DFT-PBEsol gives the Cd2MnS3 (010) surface [Imm2] (18.1 Å slab) a nearest-neighbor distance averaged over all atoms of 2.413 Å, a distance between the top and bottom atomic planes of the slab of 16.29 Å and a shortest interatomic distance of 2.345 Å.
DFT-PBEsol predicts that the ordered In0.75Ga0.25As (010) surface [Cm] (4.2 Å slab) has a nearest-neighbor distance averaged over all atoms of 2.502 Å, a distance between the top and bottom atomic planes of the slab of 2.964 Å and a shortest interatomic distance of 2.396 Å.
DFT-PBEsol predicts that the corundum-type Rh2O3 (0001) surface (4.6 Å slab) has a nearest-neighbor distance averaged over all atoms of 1.922 Å, a distance between the top and bottom atomic planes of the slab of 3.313 Å and a shortest interatomic distance of 1.898 Å.
DFT-PBE gives the (100) surface of Ti2Si3Ge [C2] (6.4 Å film) a nearest-neighbor distance averaged over all atoms of 2.556 Å, a distance between the top and bottom atomic planes of the slab of 4.525 Å and a shortest interatomic distance of 2.520 Å.
DFT-PBE predicts that the (10-10) surface of Li3Bi [P63/mmc] (8.3 Å film) has a nearest-neighbor distance averaged over all atoms of 2.658 Å, a distance between the top and bottom atomic planes of the slab of 6.594 Å and a shortest interatomic distance of 2.604 Å.
DFT-r2SCAN predicts that the hexagonal Na3Bi (0001) surface [P63/mmc] (8.4 Å slab) has a nearest-neighbor distance averaged over all atoms of 3.280 Å, a distance between the top and bottom atomic planes of the slab of 5.612 Å and a shortest interatomic distance of 3.089 Å.
PBE+D3(BJ) predicts that a sheet of TaSSe [P21/m] (number of layers: 2) has a nearest-neighbor distance averaged over all atoms of 2.502 Å, a vertical distance between the top and bottom atoms of 9.576 Å and an avg. interlayer spacing of 6.199 Å.
DFT-PBEsol gives the MoGe2 (100) surface [Pnma] (12.6 Å slab) a nearest-neighbor distance averaged over all atoms of 2.574 Å, a distance between the top and bottom atomic planes of the slab of 11.62 Å and a shortest interatomic distance of 2.539 Å.
DFT-PBE gives the (110) surface of SnSe2 [I-42d] (22.3 Å film) a nearest-neighbor distance averaged over all atoms of 2.545 Å, a distance between the top and bottom atomic planes of the slab of 22.20 Å and a shortest interatomic distance of 2.358 Å.
DFT (LDA) gives the orthorhombic Mo2NiB2 (010) surface (4.5 Å slab) a nearest-neighbor distance averaged over all atoms of 1.963 Å, a distance between the top and bottom atomic planes of the slab of 3.491 Å and a shortest interatomic distance of 1.742 Å.
DFT-PBEsol predicts that the (11-20) surface of Au2AgSn [P-6m2] (4.2 Å film) has a nearest-neighbor distance averaged over all atoms of 2.710 Å, a distance between the top and bottom atomic planes of the slab of 2.232 Å and a shortest interatomic distance of 2.692 Å.
DFT-PBEsol predicts that the rutile RuO2 (001) surface (6.2 Å slab) has a nearest-neighbor distance averaged over all atoms of 1.855 Å, a distance between the top and bottom atomic planes of the slab of 4.524 Å and a shortest interatomic distance of 1.820 Å.